According to ωB97M-V//ωB97X-D3(BJ), gas-phase dissociative attachment (e + ZrCl(OH)2 → OH⁻ + ZrCl(OH)) (remark: not checked against measurements; a ground state's spin is unsure) has a 0 K thermochemical threshold energy of 4.01 eV.

According to optB88-vdW//rev-vdW-DF2, the reaction SiCH3* → CH3* + Si* on Ir(111) (remark: not checked against measurements) has an energy change of the surface reaction, each species adsorbed on its own of 0.74 eV.

At the RPBE//rev-vdW-DF2 level, the H-transfer step from adsorbed SiH4 to the Mo(111) surface, SiH4* → SiH3* + H* (remark: it probably has a faster way to split; no saddle was found on the path) shows a forward barrier on the proposed reaction coordinate, measured from the adsorbed reactant of 0.00 eV and a maximum energy along the proposed reaction path, relative to the gas-phase reactant of -0.84 eV.

At the RPBE on rescaled rev-vdW-DF2 geometries level, N in place of one Ru atom 2.3 Å below the Ru(10-11) surface (N relaxes off the site) (remark: the same calculation in rev-vdW-DF2 missed its lab check on pure metals) shows a substitution energy of N for Ru (N referenced to gas-phase NH3 minus 3/2 H2, Ru to solid Ru) of 3.91 eV and a ΔE_seg (this site minus the equivalent site at 4.4 Å depth) of -0.39 eV.

At the LAK on r2SCAN geometries level, an O atom (bonded to 2 In and 1 Ga; 2.92 Å from the defect) at interstitial H (charge -1; as a hydroxyl; nearest metals In at 2.5 Å, In at 2.7 Å, In at 2.7 Å, In at 2.7 Å and In at 2.8 Å) in amorphous In-Ga mixed oxide with a molar In-to-Ga ratio of 3:1 (remark: such values missed their lab check; a learned potential made the glass; it may ionize in a larger cell; metals trap two of the electrons, and in HSE06 such forms are almost never as stable as charge +1) shows a C_Q (e²qQ/h) of ¹⁷O of 4.74 MHz.

According to r2SCAN+rVV10, the reaction Ga(CH3)3(g) → Ga(CH3)2* + CH3* (dissociative adsorption; Ga(CH3)2 goes to the N atom and CH3 to the Ga atom) at two bonded surface atoms (bare Ga and bare N) on adsorbate-free Al0.25Ga0.75N(10-10) (1.29 nm² surface cell) (remark: this method missed its lab check on barriers; no saddle was found; one random arrangement of the alloy; the barrier from the intact adsorbed state is unknown) has an E_act, measured from the start of the reaction coordinate of 0.00 eV.

At the RPBE level, a single Ag adatom on the Ti(0001) surface (remark: the same calculation in r2SCAN+rVV10 missed its lab check on barriers) shows a hopping barrier along the easiest diffusion direction of 0.033 eV.

At the transition-state theory on rev-vdW-DF2//r2SCAN+rVV10 level, the reaction [C4H9O3P]H* + Ru(EtCp)2 → [C4H9O3P]Ru(EtCp)* + EtCpH (Ru(EtCp)2 = bis(ethylcyclopentadienyl)ruthenium) at a full inhibitor layer of butylphosphonic acid (bound by BuPO3H2 + H* → PC4H10O3* + H2; 5.1 per nm²), less one molecule per cell, on H-terminated Si(100)-(2×1), one H per surface dimer atom (1.18 nm² supercell, gas pressure 10 Pa) (remark: not checked against measurements; a higher saddle may lie on the way; with estimated vibrations) shows a log10 of the net rate per site in s⁻¹ at 150 °C, for this reaction in the absence of competing ones of -44.9, a log10 of the net rate per site in s⁻¹ at 250 °C, for this reaction in the absence of competing ones of -37.0 and a log10 of the net rate per site in s⁻¹ at 350 °C, for this reaction in the absence of competing ones of -31.6.

According to r²SCAN, the coherent twin boundary on (111) in ZnTe (F-43m) (a rotation twin, under 3% compressive strain along the plane's normal, counting the work against that constant stress, repeated every 34 Å) (remark: not checked against measurements) has a calculated E_g without the fault of 1.803 eV.

At the r²SCAN level, the 102 O atoms in amorphous In-Ga-Zn-O (In:Ga:Zn = 4:1:1) (quenched sample no. 4, free of defects) (remark: not checked against measurements; a learned potential made the glass) shows a std dev of initial-state ΔBE(O 1s) over atomic sites of 0.31 eV, a minimum initial-state O 1s binding energy shift relative to the mean of -0.89 eV and a highest initial-state O 1s binding energy minus the mean for the same atoms of 0.64 eV.

At the PBEsol on rescaled r2SCAN geometries level, an excess hydrogen atom in a-Ti42Si8N50 (saddle point that sets the percolation threshold energy in one cell, nearby Ti at 1.84, 2.00 and 2.14 Å, not ZPE-corrected) (remark: not checked against measurements; for H in metallic glasses such barriers are mostly above the measured ones; a learned potential made the glass) shows an activation energy for permeation per atom relative to H2 gas of 1.06 eV and an activation energy for diffusion Q_d of 1.84 eV.

At the rev-vdW-DF2//r2SCAN+rVV10 level, bis(ethylcyclopentadienyl)ruthenium adsorbed on a full inhibitor layer of (dimethylamino)trimethylsilane (bound by SiMe3(NMe2) + H* → SiC3H9* + C2H7N; 2.7 per nm²) on amorphous Al2O3 with 7.2 OH per nm² (1.11 nm² cell) (remark: not checked against measurements; one patch of a glass that a learned potential made; the slab has a lower form) shows an energy of molecular adsorption, with negative values meaning bound of -0.71 eV.